We ran MACE-MPA-0 (machine-learned potential) on a neutral V_In center (14-fold site) in monoclinic In8Mg4Sr [C2/m, monoclinic] (supercell size: 26 atoms, reference: pure elements) and found that its formation energy is 0.64 eV.